Simulation summary

ThSi2-type BaGe2 (I41/amd), r2SCAN structure by LAK -> ρ₀λ product along a (constant mean free path approximation) 27.7 ×10⁻¹⁶ Ω m², ρλ along the c axis at constant λ 43.8 ×10⁻¹⁶ Ω m², ρ×λ figure of merit (constant mean free path, from the isotropic average of the conductivity tensor) 31.6 ×10⁻¹⁶ Ω m²
amorphous ternary oxide containing indium and gallium in a mole ratio of 1 to 5, O atom (neighbours Ga at 1.87 Å (which has 4 O), Ga at 1.89 Å (4 O), In at 2.11 Å (5 O); 2.23 Å from the defect) at an O vacancy (charge 0; the missing O was bonded to 3 Ga; nearest metals Ga at 1.5 Å, Ga at 1.6 Å, Ga at 2.3 Å, In at 3.1 Å and Ga at 3.4 Å) by LAK ΔSCF on r²SCAN geometries (remark: not checked against measurements; a learned potential made the glass) -> E<sub>B</sub>(O 1s) − ⟨E<sub>B</sub>(O 1s, defect-free film)⟩ 0.48 eV
electron-induced heterolytic cleavage HfF<sub>4</sub>(CO) → HfF<sub>3</sub>(CO)⁺ + F⁻ in the gas phase by ωB97M-V//ωB97X-D3(BJ) (remark: not checked against measurements) -> 0 K thermochemical limit for the reaction 10.47 eV
Ru(EtCp)2 adsorbed on bare Ti(0001), molecularly adsorbed at 0.84 per nm² by r²SCAN+rVV10 (remark: partly dissociated, with a bond stretched by over 18%; may include a change of the slab's magnetic state; the slab's magnetism is unchecked; the slab's magnetism is probably much exaggerated; at best metastable, as a reacted form is lower in r2SCAN+rVV10) -> E<sub>def</sub>(surface) 0.71 eV, distortion energy of the adsorbate, E<sub>dist</sub>,ads 8.27 eV, interaction energy of the deformed adsorbate and surface -12.86 eV, nonlocal correlation contribution to the adsorption energy (dispersion) -1.08 eV
Ir (iridium) (#225), Re<sub>Ir</sub> center by LAK + defect scattering theory (remark: spin-orbit coupling would change it) -> specific residual resistivity (dilute limit) 1.54 μΩ cm per at.%
Heusler AuCuZn<sub>2</sub>, geometry optimized at the r²SCAN level by GGA-PBEsol (remark: the lattice has imaginary phonons at 295 K in one or more functionals) -> average Fermi velocity 13.8 ×10⁵ m/s
beta-Si3N4 (P63/m), Si on N's site next to interstitial H, charge +1, spin 1/2, on the N site with 3 Si at a mean 1.74 Å, about Cs symmetry, nucleus: Si with 4 N at 1.70 to 1.83 Å, 4.62 Å from the atom with the most spin by PBEsol on HSE06 geometries (remark: this charge is never the stable one) -> spin density integrated over the atom's Voronoi cell 0.008 electrons
amorphous In-Ga-Zn-O (In:Ga:Zn = 1:3:2), Ga atom (bonded to 4 O; 2.45 Å from the defect) at interstitial H (charge -1; as H on metal; nearest metals Ga at 1.6 Å, Ga at 2.5 Å, Zn at 2.8 Å, Zn at 2.9 Å and Zn at 3.4 Å) by HSE06 on r²SCAN geometries (remark: such values missed their lab check; a learned potential made the glass; usually not the lowest form at this charge; includes a lasting rearrangement of the glass) -> ⁷¹Ga quadrupole coupling constant (C_Q) 14.2 MHz
SiH3(NEt2) adsorbed on bare RuAl(110), molecularly adsorbed at 1.00 per nm² by r²SCAN+rVV10 (remark: this method missed its lab check; at best metastable, as a reacted form is lower in r2SCAN+rVV10) -> adsorbate binding energy E<sub>b</sub> (more negative = stronger binding) -0.88 eV
amorphous SiO<sub>2</sub> bearing 4.1 silicon-bound CH<sub>3</sub> groups per square nanometer, intact adsorbed SiPh(OMe)3, areal coverage of 0.69 per square nanometer by r²SCAN on r²SCAN+rVV10 geometries (remark: one small patch, and a learned potential made the glass) -> ΔE<sub>vac</sub> (adsorbate-covered minus adsorbate-free surface) -0.03 eV
ReS⁻ formation by electron attachment to gas-phase ReS<sub>2</sub> with loss of a neutral sulfur atom by PBE0-D3(BJ)//ωB97X-D3(BJ) (remark: not checked against measurements) -> 0 K thermochemical limit for the reaction 3.12 eV
slab model of the orthorhombic Pca21 ZrO<sub>2</sub> (101) surface (free-standing, 8 cation layers), polar axis ∥ c, biaxial strain ε = -1.5%, 1 × (OH⁻ on the +P face, H⁺ on the −P face) added per 36 Å² surface cell by PBEsol on r²SCAN+rVV10 geometries (remark: not checked against measurements; rough, as the bare film leaves this phase) -> H<sub>2</sub>O uptake energy of the bare film, normalised to the number of charge pairs placed on its faces (negative if favourable) -2.717 eV
the (102)[010] symmetric tilt grain boundary in rutile TiO2 by HSE (remark: from thin grains and few k-points, so it can be tenths of an eV off; may depend on the cell's size) -> theoretical bandgap 3.58 eV, highest occupied level relative to the bulk VBM -0.09 eV, lowest unoccupied level relative to the bulk conduction band minimum 0.10 eV
TaP (tantalum monophosphide) (#109), freestanding 0.5-nm-thick (100)-oriented thin film, d = 3 ML, current parallel to [001], T = 300 K by PBEsol on rescaled r²SCAN geometries (remark: not checked against measurements) -> Sharvin conductance per unit width 1.78 G₀/nm, specific ballistic conductance G<sub>b</sub>/A 0.278 ×10¹⁵ S/m², (G<sub>bal</sub>/A)/(G<sub>bal</sub>/A)_bulk 11.5, bulk-normalized conductivity (CRTA, same τ as bulk) 6.22, majority-spin ballistic conductance fraction G<sub>maj</sub>/(G<sub>maj</sub> + G<sub>min</sub>) 58 %
a-InGaZnO<sub>4</sub> (cooled at 270 K/ps) with interstitial O, at a site where it rests at charge 0 as a peroxide ion, with O bonded to In at 2.16 Å, In at 2.19 Å, Zn at 2.37 Å, and O bonded to Zn at 1.96 Å, Zn at 2.06 Å by DD-PBE0 (remark: a learned potential made the glass; not checked against measurements, and a related check on crystals missed; one site in one model) -> charge-state transition level (0/-2) under the CBM 1.30 eV, charge-state transition level (0/-2) referenced to the VBM 2.20 eV
amorphous ternary oxide containing indium and zinc in a mole ratio of 1 to 5, O atom (bonded to 4 Zn; 3.97 Å from the defect) at an O vacancy (charge 0; the missing O was bonded to 4 Zn; nearest metals Zn at 1.7 Å, Zn at 1.9 Å, Zn at 2.1 Å, Zn at 2.8 Å and Zn at 2.9 Å) by LAK on r²SCAN geometries (remark: such values missed their lab check; a learned potential made the glass; it may ionize in a larger cell) -> electric quadrupole coupling constant C_Q of the O-17 nucleus 1.82 MHz
fragmentation of cyclo[CH(SiH)CHCHCHCH] into Cp and SiH (all species adsorbed) on the (210) plane of TiSi (Si termination, axes ordered b < c < a) by optB88-vdW//rev-vdW-DF2 (remark: the same calculation in rev-vdW-DF2 missed its lab check) -> forward barrier E<sub>a</sub>,fwd, referenced to the adsorbed reactant 0.61 eV
an adlayer of acac on Rh(111), 1.57 nm² cell, acac: acetylacetonate by optB88-vdW//rev-vdW-DF2 (remark: not checked against measurements) -> average formation energy ΔE<sub>form</sub> per adsorbed species at 0.6 adsorbates/nm², with gaseous CH<sub>4</sub>, H<sub>2</sub>O and H<sub>2</sub> as references 3.95 eV, average formation energy ΔE<sub>form</sub> per adsorbed species at 1.3 adsorbates/nm², with gaseous CH<sub>4</sub>, H<sub>2</sub>O and H<sub>2</sub> as references 3.92 eV, average formation energy ΔE<sub>form</sub> per adsorbed species at 1.9 adsorbates/nm², with gaseous CH<sub>4</sub>, H<sub>2</sub>O and H<sub>2</sub> as references 3.95 eV, average formation energy ΔE<sub>form</sub> per adsorbed species at 2.5 adsorbates/nm², with gaseous CH<sub>4</sub>, H<sub>2</sub>O and H<sub>2</sub> as references 4.04 eV, average formation energy ΔE<sub>form</sub> per adsorbed species at 3.2 adsorbates/nm², with gaseous CH<sub>4</sub>, H<sub>2</sub>O and H<sub>2</sub> as references 4.22 eV, average formation energy ΔE<sub>form</sub> per adsorbed species at 4.5 adsorbates/nm², with gaseous CH<sub>4</sub>, H<sub>2</sub>O and H<sub>2</sub> as references 4.80 eV
CH<sub>2</sub>NH/NiSi<sub>2</sub>(111) (Si-terminated) by rev-vdW-DF2 (remark: this method missed its lab check) -> adsorption energy ΔE<sub>ads</sub> (exothermic negative) -1.42 eV, formation energy referenced to gas-phase CH<sub>4</sub>, NH<sub>3</sub> and H<sub>2</sub> 0.98 eV
fluorinated m-ZrO<sub>2</sub>(-111) with 18.0 F/nm², reaction ZrBr* + F* + SiBr4(g) → ZrBr2* + SiFBr3(g) at a top Zr atom (originally bonded to already come out onto the surface, 6.4 Å from its site, and has 6 F), reconstructed surface, 1.33 nm² cell by HSE06-D3(BJ)//r²SCAN+rVV10 (remark: not checked against measurements; a state may be metastable; the surface has many rebuilt forms, and lower ones may exist; the surface is metastable, as it has a lower form) -> ligand uptake energy (negative = exothermic) -0.30 eV
cubic boron monophosphide, Ta<sub>B</sub> center, q = +2, Ta relaxed off-site, no electron–phonon scattering, defect density 1e20 cm⁻³ by HSE06 (partly with r²SCAN force constants) + T-matrix and Boltzmann transport (remark: the same calculation in r2SCAN missed its lab check on dopants that give free carriers; from a small supercell, whose images affect the defect strongly) -> mean phonon-defect scattering rate at 1.5 THz (mass perturbation only) 1.4 ns⁻¹, mean phonon-defect scattering rate at 2 THz (mass perturbation only) 6.1 ns⁻¹, mean phonon-defect scattering rate at 3 THz (mass perturbation only) 130 ns⁻¹, mean phonon-defect scattering rate at 4 THz (mass perturbation only) 720 ns⁻¹, mean phonon-defect scattering rate at 6 THz (mass perturbation only) 80 ns⁻¹, mean phonon-defect scattering rate at 8 THz (mass perturbation only) 71 ns⁻¹
electron-induced heterolytic cleavage SiH<sub>2</sub>ClI → SiH<sub>2</sub>Cl⁺ + I⁻ in the gas phase by PBE0-D3(BJ)//ωB97X-D3(BJ) (remark: not checked against measurements) -> 0 K thermochemical limit for the reaction 8.14 eV
GaAs (gallium monoarsenide) (#216), under uniaxial tension along [100], all other stress components relaxed by RPBE -> true stress σ at a tensile strain of 15% 10.9 GPa, true stress σ at a tensile strain of 17.5% 12.3 GPa, true stress σ at a tensile strain of 20% 13.4 GPa, true stress σ at a tensile strain of 22.5% 14.3 GPa, true stress σ at a tensile strain of 25% 15.0 GPa, true stress σ at a tensile strain of 27.5% 15.4 GPa
Si (Fd-3m) with As on 1.56% of the Si sites (7.7×10²⁰ cm⁻³), periodic array of neutral dopants, at the undoped r2SCAN lattice, no spin-orbit coupling by LAK on r²SCAN geometries (remark: the same calculation in HSE06 missed its lab check) -> Fermi energy measured from the top of the valence band 1.339 eV, electron optical mass 0.387 m0, unscreened free-carrier plasma energy 1.66 eV
gas-phase EI fragmentation pathway Zr(SH)<sub>4</sub> + e⁻ → [Zr(SH)<sub>3</sub>]⁺ + SH + 2e⁻ by PBE0-D3(BJ)//ωB97X-D3(BJ) (remark: not checked against measurements) -> 0 K thermochemical limit for the reaction 10.75 eV
phosphorus-doped oxide (PSG) with 1 P per 8 Si (Si<sub>32</sub>P<sub>4</sub>O<sub>74</sub> cell), one HF molecule by r²SCAN+rVV10 (remark: not checked against measurements; the glass is a bond-switching model; in some cells a lower path may be missing) -> median permeation activation energy E<sub>P</sub> (5 cells, maximum along the most favorable pathway through the glass, measured from the free gas) -0.11 eV, activation energy for permeation with ZPE correction (peak of the most favourable route through the glass, measured from the free gas, median across 5 cells) -0.04 eV, median percolation barrier for diffusion through 5 glass cells, each measured from its deepest site 0.69 eV, diffusion barrier including zero-point energy, from the lowest-energy site to the top of the easiest path through the glass (median over 5 cells) 0.68 eV
binding of the NO<sub>2</sub>⁻ anion to [Zn(H<sub>2</sub>O)<sub>6</sub>]²⁺ yielding [Zn(NO<sub>2</sub>)(H<sub>2</sub>O)<sub>4</sub>]⁺ + 2 H<sub>2</sub>O in water, ligand, in any protonation state: nitrite by ωB97M-V/SMD//B3LYP-D4 with no outer waters (remark: this method missed its lab check; the method's mean absolute error on like measurements is 8.1 log units) -> binding constant expressed as log10 K at 25 °C 4.9, standard Gibbs free energy change for the reaction at 25 °C -27.7 kJ mol⁻¹
adsorbed NH<sub>2</sub> on Mo(110) by optB88-vdW//rev-vdW-DF2 (remark: the same calculation in rev-vdW-DF2 missed its lab check) -> energy of formation from NH<sub>3</sub>(g) and H<sub>2</sub>(g) -1.27 eV
CH3CCH adsorbed on Co(0001) by detailed balance with unit sticking on rev-vdW-DF2 (remark: this method missed its lab check on binding energies) -> desorption rate constant at 200 °C, log10(k/s⁻¹) -12.2, desorption rate constant at 300 °C, log10(k/s⁻¹) -7.0, desorption rate constant at 400 °C, log10(k/s⁻¹) -3.5
TiSi<sub>2</sub> (titanium disilicide) (#70), freestanding 0.64-nm-thick (001)-oriented thin film, a < b < c, 3 atomic layers thick, ordered N adlayer on the top surface at 5.1 atoms/nm² by RPBE on rescaled r²SCAN geometries -> density of states at the Fermi energy per conductor atom 0.467 states/(eV atom)
isolated neutral As–Br atom pair, lowest electronic state identified by scalar-relativistic r²SCAN -> HOMO energy at 2 Å -5.24 eV, HOMO energy at 2.2 Å -5.68 eV
aqueous oxidation of the Si-Sb bond of SiH2(OH)-SbH2 (a cluster model of antimony-doped silicon) by H2O2, 3 extra explicit H2O, [etchant] = 1 M, multistep oxidation pathway by LC-ωPBE-D3(BJ)/SMD//B3LYP-D4 (remark: this method missed its lab check; the change with temperature is unreliable) -> log10 of the reaction rate per bond in 1/s from the Eyring equation at 80 °C with 1 M etchant -4.6